Simulation summary

the gas-phase protolysis WHBr4 + H2 → WH2Br3 + HBr; transition-state theory with Eckart tunneling on r2SCAN-D4//ωB97X-D3(BJ) (ωB97X-V for some structures) (remark: the same calculation in ωB97M-V missed its lab check on rates; strong spin-orbit coupling is left out); log10 of the bimolecular rate constant in cm³/(molecule·s) at 100 °C (high-pressure limit): -23.3; log10 of the bimolecular rate constant in cm³/(molecule·s) at 200 °C (high-pressure limit): -20.8; log10 of the bimolecular rate constant in cm³/(molecule·s) at 300 °C (high-pressure limit): -19.2; log10 of the bimolecular rate constant in cm³/(molecule·s) at 400 °C (high-pressure limit): -18.1
O interstitial defect in the vicinity of the monoclinic HfO2(001)/a-SiO2 interface, 5.1 Å into the monoclinic HfO2 from interface 2, bonded to 3 Hf + 1 O at charge +2, bonded to 3 Hf at charge -2, Fermi level at the VBM of monoclinic HfO2, against O2 molecules; HISS (remark: one site in one model; not checked against measurements); formation energy (q = +1): 0.33 eV
SiH2I2 adsorbed on Ru/Si-terminated CsCl-type RuSi(110) precovered with 16.5 Ru per nm², supercell area of 0.97 nm²; RPBE//rev-vdW-DF2 (remark: the same calculation in rev-vdW-DF2 missed its lab check on clean surfaces; the program warned about an electronic state; an adsorbed state may be short-lived; it may split as it lands; it binds differently on the clean surface); coverage-induced change in adsorption energy from the clean surface (positive if weaker): 0.46 eV
Mo (Im-3m), random substitution of molybdenum by niobium, N_defects/N_sites = 25.0/100, static ions, directional average; r2SCAN + Kubo-Greenwood on PBEsol geometries (remark: the extrapolation to zero broadening is over 20% unsure); residual (zero-temperature) resistivity: 5.0 μΩ·cm; ratio of residual resistivity ρ0 to defect content: 0.20 μΩ cm per % of sites
amorphous In-Ga-Zn oxide (In:Ga:Zn = 4:1:1), O atom (bonded to 3 In and 1 Zn; to 2 In and 1 Zn without the defect; 3.06 Å from the defect) at an O vacancy with one H 4.0 Å away (charge -1; as H on metal; the missing O was bonded to 4 In; the metals nearest to the vacant site are In at 1.7 Å, In at 1.9 Å, In at 2.0 Å, Zn at 3.7 Å and Ga at 3.8 Å); LAK on r2SCAN geometries (remark: such values missed their lab check; a learned potential made the glass; metals trap two of the electrons, and in HSE06 such forms are almost never as stable as charge +1); ¹⁷O C_Q: 3.09 MHz
aqueous Si-O scission with OH⁻ as the etching species (SiF3-OSiH3 cluster for SiO2), 2 additional explicit water molecules, 1 M etchant, associative mechanism; r2SCAN-D4/SMD//B3LYP-D4 (remark: this method missed its lab check; the change with temperature is unreliable); log10 of the Eyring rate constant per bond (s⁻¹) at 80 °C and 1 M etchant: 3.7
process CH3C(O)OOH + SiF2(OH)(CH2SiH3) → CH3COOH + SiF2(OH)(OCH2SiH3) in the aqueous phase, 1 M undissociated species in pure water, implicit solvent only; PBE0-D3(BJ)/SMD//B3LYP-D4 (remark: checked against only a few measurements); Gibbs free energy change for the reaction at 25 °C: -289.9 kJ/mol
amorphous SiO2 sandwiched between TiN(001) electrodes with 1.7 additional O atoms/nm², O atom (bonded to 2 Si at 1.64 to 1.75 Å and 1 Ti at 2.18 Å; 3.3 Å from the defect's centre; 2.1 Å into the amorphous SiO2 from the electrode's outer plane) at F on O's site (2.0 Å into the amorphous SiO2 from the electrode's outer plane) in a stack; PBEsol ΔSCF on r2SCAN geometries (remark: atoms' shifts narrowly missed their lab check; one small model of the interface; the shift's zero is unsure by a few tenths of an eV); O 1s core-level shift relative to the mean binding energy 3 to 5.5 Å from the metal in defect-free amorphous SiO2: 0.01 eV; initial-state component of the O 1s CLS vs. the mean line in defect-free a-SiO2 at 3–5.5 Å from the metal: 0.80 eV; O 1s ΔBE, final-state part (ref. mean line 3–5.5 Å from the metal in defect-free a-SiO2): -0.79 eV
the reaction HCOOH* → HCOO* + H* on Ru(0001) precovered with 11.8 F per nm², 1.02 nm² cell; harmonic transition-state theory on optB88-vdW//rev-vdW-DF2 (remark: the same calculation in rev-vdW-DF2 missed its lab check on clean surfaces' barriers); log10(kf/s⁻¹) at 200 °C: -5.3; log10(kf/s⁻¹) at 300 °C: -2.2; log10(kf/s⁻¹) at 400 °C: 0.0; log10 of the reverse rate coefficient in s⁻¹ per surface site at 300 °C, for unit coverages of the reacting species: 7.5; log10 of the probability of reaction per impinging gas molecule at 300 °C, provided the layer does not block it: -7.5
surface reaction C2H5_ad → CH3CH_ad + H_ad on Al-terminated Al3Ti(110) in the presence of 10.7 coadsorbed C per nm², supercell area of 1.4 nm²; r2SCAN+rVV10//rev-vdW-DF2 (remark: the same calculation in rev-vdW-DF2 missed its lab check on clean surfaces' barriers; the layer has a lower arrangement that the search missed; the barrier may be too high, as the path starts above the reactants' lowest state; the surface itself rearranges; counts from the reactant's rearranged layer; the top may be too high, as its layer is in a higher form than the reactant's; may include a further rebuilding of the surface); ΔEa,app (covered − clean), with gas-phase reference states: -0.33 eV
NO/MgO(100), clean surface, non-dissociative adsorption, θ = 0.71 nm⁻²; r2SCAN+rVV10; shortest N-Mg bond length between adsorbate and surface: 2.39 Å; largest change in N–O bond distance upon adsorption: 0.012 Å
reaction 4/3 Al(CH3CH(CH2)CH3)3(g) + 1/2 [RhCl(CO)2]2(g) → RhAl(s) + 1/3 AlCl3(g) + 4 CH3C(CH2)CH3(g) + 2 CO(g) + 2 H2(g); RPBE//rev-vdW-DF2 (remark: this method missed its lab check, putting depositions too far uphill); E_elec(products) − E_elec(reactants): 0.45 eV; free energy change of the reaction at 200 °C, 1 bar of each gas: -4.71 eV; free energy change of the reaction at 300 °C, 1 bar of each gas: -5.64 eV; free energy change of the reaction at 400 °C, 1 bar of each gas: -6.57 eV
fragmentation of surface-bound SiH3N(CH3)2 into N(CH3)2 and SiH3 adsorbates on Si-terminated TaSi2(10-12) after preadsorption of 7.9 × 10¹⁴ Cl atoms/cm², supercell area of 1.53 nm²; harmonic transition-state theory on RPBE//rev-vdW-DF2 (remark: the layer has a lower arrangement that the search missed; the surface itself rearranges; the layer rearranges into a higher form than its reference, and a lower one may exist; may include a further rebuilding of the surface; any barrier to entering the layer is left out; may be too fast, as any rise to the separated fragments isn't counted); log10 of the probability of reaction per impinging gas molecule at 300 °C, provided the layer does not block it: -22.0
thermal ALD of TiSi on Si-terminated TiSi(210) (axes b < c < a) from Ti(N(CH3)2)4, then SiCl4, then H2, doses: 10 Pa for 2 s then 100 Pa for 10 s then 100 Pa for 10 s, with 5 s purges; a mean-field microkinetic model on rev-vdW-DF2 (worse than guessing on published processes) (remark: this model missed its lab check; growth from the precursor alone may be false; the model has no sink for the precursor's carbon, so any that stays limits growth; whether it grows is reversed if a metal atom can join or leave the film with one halogen; saturation is unsure, as dense layers rebuild the surface; self-limited growth; the amount may depend on the film's assumed reach; the deposit may be partly another silicide or the metal; growth that counts as self-limited may still rise with the dose); net Si loading per cycle at T = 300 °C: 2.3 atoms/nm²; net Ti loading per cycle at T = 300 °C: 2.9 atoms/nm²
amorphous ternary oxide containing gallium and zinc in a mole ratio of 1 to 2, O atom (bonded to 1 Ga and 2 Zn; to 1 Ga and 3 Zn without the defect; 2.66 Å from the defect) at an O vacancy (charge +2; the missing O was bonded to 4 Zn; nearest metals Zn at 2.4 Å, Zn at 2.5 Å, Zn at 2.7 Å, Zn at 2.8 Å and Zn at 3.2 Å); LAK on r2SCAN geometries (remark: such values missed their lab check; a learned potential made the glass); ¹⁷O C_Q: 5.25 MHz
H3O⁺-assisted cleavage of the Ge–O bond by HF in water for the GeF3-OGe(OH)3 cluster model of GeO2, with 3 extra water molecules treated explicitly, 1 mol L⁻¹ preassembled etchant, via an associative pathway; ωB97M-V/C-PCM//B3LYP-D4 (remark: this method missed its lab check); reactant-complex free energy at 25 °C, referenced to the free reactants: 48.5 kJ/mol